formula & space group & system & method & result \\
\hline
TaNbO5 & P21/m & - & DFT-PBEsol & E_form -2.79 eV/atom \\
trigonal TlAlPAs & P3m1, No. 156 & at the lattice parameters of InAlPAs & PET-MAD-S 1.6+D3(BJ) (machine-learned potential) & polycrystalline shear modulus in the Voigt-Reuss-Hill approximation 27.81 GPa; Young's modulus E in the Hill approximation 74.30 GPa; elastic stiffness constant C11 113.4 GPa; elastic stiffness constant C12 60.90 GPa; elastic stiffness constant C13 45.46 GPa; elastic stiffness constant C33 148.7 GPa \\
orthorhombic TaWCr2P4 & Amm2, No. 38 & under an applied pressure of 3 GPa & rev-vdW-DF2 & average volume per atom 13.6 Å^3/atom \\
orthorhombic gallium dichloride (GaCl2) & Pnna, No. 52 & biaxially strained by +1.5% in the (001) plane & DFT-PBEsol & strain energy Es 0.868 meV per atom; direction-averaged in-plane stress σip (positive for tension) 0.318 GPa \\